Q: What does r²SCAN give for Co5Pd (C2/m)?
A: The volume per atom is 11.6 Å3/atom.

Task: estimate the r²SCAN result for V$_2$W$_4$Mo$_3$ (No. 164).
Answer: volume per atom 15.2 Å3/atom

Q: What does r²SCAN give for Ta$_2$Co$_3$Ru (No. 194)?
A: The volume per atom is 13.3 Å3/atom.

Q: What does r²SCAN give for CoNi$_2$As$_4$ (No. 12)?
A: The volume per atom is 14.8 Å3/atom.

Q: What does r²SCAN give for MgNi$_6$P$_4$ (No. 187)?
A: The volume per atom is 11.8 Å3/atom.

Task: estimate the r²SCAN+U result for CaFeCmHfO6 (F-43m).
Answer: volume per atom 12.6 Å3/atom

Task: estimate the r²SCAN+rVV10 result for RbAu$_2$P (No. 63).
Answer: volume per atom 28.2 Å3/atom

Task: estimate the r²SCAN result for Ca$_2$Zn$_2$In (No. 12).
Answer: volume per atom 24.9 Å3/atom